First-principles data

We ran HISS on a defect pair of hydrogen in an interstitial position and an oxygen vacancy in c-In2O3 (net spin 0 μB at charge +3 and 1 μB at charge +2) (remark: one charge is never the lowest (negative U); the pair isn't bound at some charges; such values missed their lab check) and found that its vertical photoionization energy for electron emission from charge state +2 is 1.37 eV. When interstitial Mo in monoclinic HfO2 in P21/c (net spin 0 μB at charge +6 and 1 μB at charge +5) is calculated with DD-r²SCAN (remark: an unsure charge correction; the host also self-traps holes; such values missed their lab check), the Franck-Condon photoionization energy for hole release from charge +6 is 1.56 eV. We ran r2SCAN meta-GGA on molybdenum substituting for zirconium in monoclinic ZrO2 in P21/c (net spin 2 μB at charge 0 and 3 μB at charge -1) (remark: such energies were too low in their lab check) and found that its vertical photoionization energy for electron emission from charge state -1 is 2.07 eV. When chromium substituting for silicon in 4H-SiC (on the quasi-cubic site of Si, net spin 3 μB at charge -1 and 4 μB at charge -2) is calculated with r2SCAN meta-GGA (remark: one charge would lose its carrier to a band; such energies were too low in their lab check), the vertical photoionization energy for electron emission from charge state -2 is 0.14 eV and the classical (Franck-Condon) emission energy for radiative hole capture at charge -2 is 2.47 eV. We ran HISS on a gallium vacancy in monoclinic Ga2O3 (on the Ga site with 4 O neighbours at a mean 1.84 Å, net spin 3 μB at charge +2 and 2 μB at charge +1) (remark: the same atoms are lower as another defect; the spin is unsure; the host also self-traps holes; such values missed their lab check) and found that its Franck-Condon photoionization energy for hole release from charge +2 is 2.60 eV. When an oxygen self-interstitial in InGaZnO4 in P2/m (with its cations ordered, net spin 1 μB at charge -1 and 0 μB at charge -2) is calculated with r2SCAN meta-GGA (remark: one charge is never the lowest (negative U); such energies were too low in their lab check), the vertical photoionization energy for electron emission from charge state -2 is 1.28 eV and the classical (Franck-Condon) emission energy for radiative hole capture at charge -2 is 0.51 eV. When gallium substituting for hafnium in ordered Hf0.5Zr0.5O2 in Pc (net spin 0 μB at charge -1 and 1 μB at charge -2) is calculated with HISS (remark: one charge is never the lowest (negative U); such values missed their lab check), the vertical photoionization energy for electron emission from charge state -2 is 1.90 eV. We ran HSE06 hybrid DFT on gallium substituting for aluminum in α-Al2O3 in R-3c (net spin 0 μB at charge 0 and 1 μB at charge -1) (remark: one charge is never the lowest (negative U); such energies were too low in their lab check) and found that its vertical photoionization energy for electron emission from charge state -1 is 2.33 eV and its classical (Franck-Condon) emission energy for radiative hole capture at charge -1 is 5.79 eV. We ran r2SCAN meta-GGA on rhenium substituting for silicon in alpha-quartz SiO2 (net spin 4 μB at charge -1 and 3 μB at charge -2, in a metastable form at charge -1) (remark: a lower electronic state was found; such energies were too low in their lab check) and found that its vertical photoionization energy for electron emission from charge state -2 is 4.19 eV and its classical (Franck-Condon) emission energy for radiative hole capture at charge -2 is 2.41 eV. We ran HSE06 hybrid DFT on a defect pair of substitutional zinc and substitutional boron in diamond cubic Si (net spin 0 μB at charge -1 and 1 μB at charge -2) (remark: the pair isn't bound at some charges; such energies were too low in their lab check) and found that its vertical photoionization energy for electron emission from charge state -2 is 0.57 eV, its classical (Franck-Condon) emission energy for radiative hole capture at charge -2 is 0.57 eV and its Franck-Condon photoionization energy for hole release from charge -1 is 1.10 eV. When interstitial Fe in beta-Si3N4 in P63/m (net spin 3 μB at charge -1 and 2 μB at charge -2, in a metastable form at charge -2) is calculated with HSE06 hybrid DFT (remark: such energies were too low in their lab check), the vertical photoionization energy for electron emission from charge state -2 is 1.56 eV and the classical (Franck-Condon) emission energy for radiative hole capture at charge -2 is 4.20 eV. When a defect pair of hydrogen in an interstitial position and substitutional carbon in diamond-cubic Ge in Fd-3m (net spin 1 μB at charge 0 and 0 μB at charge -1, in a metastable form at charge -1) is calculated with HISS (remark: such values missed their lab check), the vertical photoionization energy for electron emission from charge state -1 is 0.55 eV, the classical (Franck-Condon) emission energy for radiative hole capture at charge -1 is 0.51 eV and the Franck-Condon photoionization energy for hole release from charge 0 is 1.04 eV. We ran HSE06 hybrid DFT on tungsten substituting for silicon in zinc-blende Si0.5Ge0.5 (an ordered alloy, net spin 2 μB at charge 0 and 1 μB at charge -1) (remark: the same atoms are lower as another defect; the spin is unsure; such energies were too low in their lab check) and found that its vertical photoionization energy for electron emission from charge state -1 is 0.08 eV and its classical (Franck-Condon) emission energy for radiative hole capture at charge -1 is 1.01 eV. We ran HSE06 hybrid DFT on Ge on Ga's site next to interstitial H in wurtzite GaN in P63mc (net spin 1 μB at charge +1 and 0 μB at charge 0, in a metastable form at charge 0) (remark: one charge is never the lowest (negative U); the pair isn't bound at some charges; such energies were too low in their lab check) and found that its vertical photoionization energy for electron emission from charge state 0 is 1.59 eV and its classical (Franck-Condon) emission energy for radiative hole capture at charge 0 is 1.62 eV.